DFT results

* Mg2C3 (Pnnm), -2.4% biaxial strain in the (001) plane: BEEF-vdW total energy per atom referenced to zero strain 9.318 meV/atom, mean in-plane stress σ_∥ (positive = tensile) -4.737 GPa
* Ca3Sb2S4Te2 (R-3m), +0.75% biaxial strain in the (0001) plane: rVV10 total energy per atom referenced to zero strain 0.861 meV/atom, mean in-plane stress σ_∥ (positive = tensile) 0.676 GPa
* Mg3STe2 (P-3m1), +1% biaxial strain in the (10-10) plane: PET-OMAD-S+D3(BJ) (machine-learned potential) total energy per atom referenced to zero strain 1.487 meV/atom, mean in-plane stress σ_∥ (positive = tensile) 1.105 GPa
* B3As2Sb (Imm2), +1.2% biaxial strain in the (010) plane: DFT (PBEsol) total energy per atom referenced to zero strain 4.101 meV/atom, mean in-plane stress σ_∥ (positive = tensile) 3.633 GPa
* niobium diphosphide (C2/m), -0.5% biaxial strain in the (001) plane: HSEsol total energy per atom referenced to zero strain 0.794 meV/atom, mean in-plane stress σ_∥ (positive = tensile) -1.728 GPa
* ThOsH6 (R-3m), +2% biaxial strain in the (10-10) plane: MS-B86bl total energy per atom referenced to zero strain 3.942 meV/atom, mean in-plane stress σ_∥ (positive = tensile) 3.858 GPa
* Ga5N3As2 (R3m), -2% biaxial strain in the (10-10) plane: DFT (PBEsol) total energy per atom referenced to zero strain 8.652 meV/atom, mean in-plane stress σ_∥ (positive = tensile) -4.740 GPa
* YScInN3 (I4mm), +1.6% biaxial strain in the (001) plane: DFT (r2SCAN) total energy per atom referenced to zero strain 5.981 meV/atom, mean in-plane stress σ_∥ (positive = tensile) 4.681 GPa
* K4H2ClBr (P2/m), -3% biaxial strain in the (001) plane: DFT (PBEsol) total energy per atom referenced to zero strain 4.308 meV/atom, mean in-plane stress σ_∥ (positive = tensile) -0.864 GPa
* Sc3NiCu2 (Cmmm), -3% biaxial strain in the (001) plane: hybrid DFT (HSE06) (remark: doubtful) total energy per atom referenced to zero strain 15.10 meV/atom
* Na2Li2CaP2 (R-3m), -0.8% uniaxial strain along [1-100]: DFT (r2SCAN) total energy per atom referenced to zero strain 0.339 meV/atom, uniaxial stress (tension positive) -0.703 GPa
* cubic cadmium peroxide (Pa-3), -3.6% biaxial strain in the (110) plane, other dimensions held: vdW-DF-C09 total energy per atom referenced to zero strain 29.82 meV/atom, mean in-plane stress σ_∥ (positive = tensile) -11.52 GPa
* BaScLiSSe2 (Cmcm), -1% biaxial strain in the (100) plane: PET-MAD-S 1.6 (machine-learned potential) total energy per atom referenced to zero strain 1.668 meV/atom, mean in-plane stress σ_∥ (positive = tensile) -1.118 GPa
* ordered Mg0.25Cd0.75Te (P3m1), +2% uniaxial strain along [1-100], other dimensions held: MACE-MPA-0 (machine-learned potential) total energy per atom referenced to zero strain 2.252 meV/atom, uniaxial stress (tension positive) 0.995 GPa
* cubic perovskite strontium metasilicate, +3% uniaxial strain along [110]: MACE-MPA-0+D3(BJ) (machine-learned potential) total energy per atom referenced to zero strain 10.13 meV/atom, uniaxial stress (tension positive) 10.58 GPa
* RbBrF2 (R-3m), -0.75% biaxial strain in the (0001) plane: vdW-DF-cx total energy per atom referenced to zero strain 0.255 meV/atom, mean in-plane stress σ_∥ (positive = tensile) -0.174 GPa
* laitakarite (Bi4Se3) (R-3m), +3% biaxial strain in the (0001) plane, other dimensions held: rVV10 total energy per atom referenced to zero strain 16.75 meV/atom, mean in-plane stress σ_∥ (positive = tensile) 2.660 GPa
* silicon carbide (I212121), +1% biaxial strain in the (001) plane: non-SCC DFTB (tight binding) total energy per atom referenced to zero strain 2.451 meV/atom, mean in-plane stress σ_∥ (positive = tensile) 3.235 GPa
* B3 aluminium phosphide, +3.6% uniaxial strain along [111]: GFN1-xTB (tight binding) total energy per atom referenced to zero strain 9.923 meV/atom, uniaxial stress (tension positive) 4.077 GPa
* Sr3Ga3Ge2SbO14 (P321), -1.5% biaxial strain in the (0001) plane: SevenNet-l3i5 (machine-learned potential) total energy per atom referenced to zero strain 3.029 meV/atom, mean in-plane stress σ_∥ (positive = tensile) -2.348 GPa
* InGa2N2As (Imm2), +0.75% biaxial strain in the (001) plane: MACE-MPA-0 (machine-learned potential) (remark: doubtful: it relaxed to a cell whose proportions differ from the given one's by over 8%) total energy per atom referenced to zero strain 0.438 meV/atom, mean in-plane stress σ_∥ (positive = tensile) 0.569 GPa
* Mg2SnPbS2Se2 (Cm), +2% uniaxial strain along [001], other dimensions held: r²SCAN+rVV10+SOC total energy per atom referenced to zero strain 2.270 meV/atom, uniaxial stress (tension positive) 1.537 GPa
* MgCd3Hg2S6 (P3m1), +0.8% uniaxial strain along [11-20]: DFT (r2SCAN) total energy per atom referenced to zero strain 0.237 meV/atom, uniaxial stress (tension positive) 0.376 GPa
* Cu2CdGeSe3Te (Cm), -0.5% uniaxial strain along [010]: DFT (PBEsol) total energy per atom referenced to zero strain 0.109 meV/atom, uniaxial stress (tension positive) -0.311 GPa
* ordered AlP0.75As0.25 (Amm2), -4.5% biaxial strain in the (010) plane, other dimensions held: GFN1-xTB (tight binding) total energy per atom referenced to zero strain 50.77 meV/atom, mean in-plane stress σ_∥ (positive = tensile) -9.343 GPa
* Ca3GaO (Pm-3m), -0.8% biaxial strain in the (001) plane: DFT (r2SCAN) (remark: doubtful: the k-mesh, or the interpolation on it, may be too coarse) total energy per atom referenced to zero strain 0.968 meV/atom, mean in-plane stress σ_∥ (positive = tensile) -0.827 GPa
* rock-salt CdS (Fm-3m), -1% biaxial strain in the (001) plane: SCAN+rVV10 total energy per atom referenced to zero strain 2.714 meV/atom, mean in-plane stress σ_∥ (positive = tensile) -1.710 GPa
* Sn2Pb2S2TeSe (Pm), +2.4% uniaxial strain along [100], other dimensions held: DFT-LDA total energy per atom referenced to zero strain 2.142 meV/atom, uniaxial stress (tension positive) 1.073 GPa
* ordered Rb2Se0.5Te0.5 (R-3m), -2.4% biaxial strain in the (11-20) plane: DFT (PBEsol) total energy per atom referenced to zero strain 3.845 meV/atom, mean in-plane stress σ_∥ (positive = tensile) -0.572 GPa
* ordered Cd0.5Zn0.5S0.5Se0.5 (P3m1), -1.6% biaxial strain in the (0001) plane: DFT (PBEsol) total energy per atom referenced to zero strain 4.197 meV/atom, mean in-plane stress σ_∥ (positive = tensile) -1.815 GPa
* wurtzite zinc sulphide, +1.5% shear strain between [0001] and [1-100]: SG4 total energy per atom referenced to zero strain 0.376 meV/atom, σ_shear 0.408 GPa
* zircon-type yttrium orthovanadate, +4.5% shear strain between [001] and [100]: DFT (r2SCAN) total energy per atom referenced to zero strain 4.139 meV/atom, σ_shear 2.212 GPa